First-principles data

HSE12s gives the (001) surface of SnN2 [Pa-3] (12.7 Å film) (remark: doubtful: it includes the strain energy of another functional's geometry) a surface formation energy of 1.73 J/m². r²SCAN gives the CsPbI3 (100) surface [Cmcm, no. 63] (9.4 Å film) a surface formation energy of 0.15 J/m². MACE-MPA-0 (machine-learned potential) gives the TiGe (001) surface [Cmcm, no. 63] (12.8 Å film) a surface formation energy of 1.59 J/m². BEEF-vdW predicts that the (100) surface of Sb5Se5S2 [C2/m] (6.6 Å film) (remark: doubtful: it includes the strain energy of another functional's geometry) has a surface formation energy of 0.29 J/m². r²SCAN gives the Cs4IrO4 (010) surface [C2/m, no. 12] (10.0 Å film) a surface formation energy of 0.49 J/m². r²SCAN predicts that the HfNbWC3 (11-20) surface [P3m1, no. 156] (6.3 Å film) has a surface formation energy of 3.08 J/m². r²SCAN predicts that the CuSnSb (11-20) surface [P3m1, no. 156] (8.1 Å film) has a surface formation energy of 0.70 J/m². HSE gives the (101) surface of Y5Pd4In [P4/mmm] (3.4 Å film) (remark: doubtful: it includes the strain energy of another functional's geometry) a surface formation energy of 1.37 J/m². SevenNet-0 (machine-learned potential) predicts that the (11-20) surface of MgVN2 [R-3m] (4.3 Å film) has a surface formation energy of 1.65 J/m². HSE gives the ordered In0.5Al0.5Se (010) surface [Cc, no. 9] (4.3 Å film) (remark: doubtful: it includes the strain energy of another functional's geometry) a surface formation energy of 0.31 J/m². r²SCAN gives the Cu2ZrS3 (001) surface [C2/m, no. 12] (6.4 Å film) a surface formation energy of 0.44 J/m². MACE-MPA-0 (machine-learned potential) gives the (100) surface of Ba2VS4 [I4/mmm] (11.5 Å film) a surface formation energy of 0.43 J/m².